RbCsCl2 (P-3m1), +3% biaxial strain in the (0001) plane, other dimensions held
functional: LDA
calculated min. direct gap: 4.684 eV

ZnPdBe4 (F-43m)
functional: GGA-PBE
E_form: -0.30 eV per atom

Ni3AuAl (P213)
functional: GGA-PBE
net magnetic moment μ: 0.00 μ_B/atom

Ti4NbN5 (I4/m), +3% biaxial strain in the (001) plane, other dimensions held
functional: GGA-PBE
DOS near E_F (about ±0.2 eV): 0.434 states/eV per atom
energy relative to the unstrained structure: 34.52 meV per atom
direction-averaged in-plane stress σ_ip (positive for tension): 17.30 GPa

Zr2Hf3O10 (I4/mmm)
functional: GGA-PBEsol
calculated band-gap energy: 3.43 eV

Al2GaInN4 (I-4)
functional: r²SCAN
average electronic part of the relative permittivity: 5.185

Ag3Ti (Pm-3m)
functional: GGA-PBEsol
theoretical density: 9.079 g/cc
avg. NN distance r_NN: 2.885 angstrom
a: 4.080 angstrom
Ag-site bond length averaged over the 12 nearest neighbours: 2.885 angstrom

fluorite-type ScH2 (Fm-3m)
functional: GGA-PBEsol
DOS near E_F (about ±0.2 eV): 0.233 states/eV per atom
average band velocity magnitude at E_F: 5.660 10⁵ m/s
ħω_p (directional average): 4.789 eV
direction-averaged resistivity scaling figure of merit (ρ_0λ): 12.41 10⁻¹⁶ Ω m²